DFT results

Crystal  Method  Remark  Result
a-Al2O3-HfO2 (molar ratio 40.8:59.2)  r²SCAN with HSE06's shift  a learned potential made the glass  calculated optical band gap (Tauc) 5.73 eV; refractive index at 633 nm 1.888
a-Se47Ge21S20Te12  r²SCAN with HSE06's shift  a learned potential made the glass; this method failed a lab check: Tauc gap, between like materials  calculated optical band gap (Tauc) 1.59 eV
a-HfO2-BaO-TiO2 (molar ratio 70:18:12)  r²SCAN  a learned potential made the glass  static relative permittivity ε_r 18.4
a-Al2O3-HfO2-TiO2 (molar ratio 51.5:28.8:19.7)  r²SCAN  a learned potential made the glass  static relative permittivity ε_r 12.9
a-Ta2O5-HfO2-SiO2 (molar ratio 49.3:41.8:9)  r²SCAN+rVV10  a learned potential made the glass  ρ 7.425 g/cc; Young's modulus E 87.0 GPa; mean cationic coordination number ⟨CN⟩ 5.67; average bond distance 1.988 Å; ΔE_f -3.18 eV/atom
a-Ga2O3-In2O3-HfO2-SnO2 (molar ratio 38.2:24.4:22.8:14.6)  r²SCAN  a learned potential made the glass  static relative permittivity ε_r 14.0
a-HfO2-SiO2-Al2O3 (molar ratio 65.2:24.3:10.5)  r²SCAN with HSE06's shift  a learned potential made the glass  calculated optical band gap (Tauc) 5.78 eV; refractive index at 633 nm 1.888
Fe46Co38P16 metallic glass  r²SCAN  a learned potential made the glass  ρ 7.688 g/cc; mean coordination number 12.4; average bond distance 2.535 Å; ΔE_f -0.0870 eV/atom
amorphous Al57Hf37Ta6 oxide  r²SCAN with HSE06's shift  a learned potential made the glass  calculated optical band gap (Tauc) 5.48 eV; refractive index at 633 nm 1.872
a-Si0.79Zr0.14Ba0.07O0.32N1.07  r²SCAN+rVV10  a learned potential made the glass  ρ 3.659 g/cc; Young's modulus E 171 GPa; mean cationic coordination number ⟨CN⟩ 4.62; average bond distance 1.982 Å; ΔE_f -1.59 eV/atom
a-Al2O3-Ta2O5-MgO (molar ratio 41.7:25:33.3)  r²SCAN+rVV10  a learned potential made the glass  ρ 5.285 g/cc; Young's modulus E 134 GPa; mean cationic coordination number ⟨CN⟩ 5.06; average bond distance 1.917 Å; ΔE_f -3.12 eV/atom
a-Al2O3-La2O3 (molar ratio 56:44)  r²SCAN+rVV10  a learned potential made the glass  ρ 4.756 g/cc; Young's modulus E 97.0 GPa; mean cationic coordination number ⟨CN⟩ 5.40; average bond distance 2.177 Å; ΔE_f -3.47 eV/atom
amorphous Al36Hf24Ti22Ta18 oxide  r²SCAN  a learned potential made the glass  static relative permittivity ε_r 17.0
a-Bi2O3-ZrO2-Nb2O5 (molar ratio 38.4:55.1:6.5)  r²SCAN with HSE06's shift  a learned potential made the glass  calculated optical band gap (Tauc) 3.59 eV; refractive index at 633 nm 2.303
a-Se53Sb33Ge14  r²SCAN  a learned potential made the glass  static relative permittivity ε_r 22.1
a-Al2O3-WO3 (molar ratio 50.4:49.6)  r²SCAN+rVV10  a learned potential made the glass  ρ 4.734 g/cc; Young's modulus E 94.2 GPa; mean cationic coordination number ⟨CN⟩ 4.73; average bond distance 1.809 Å; ΔE_f -2.78 eV/atom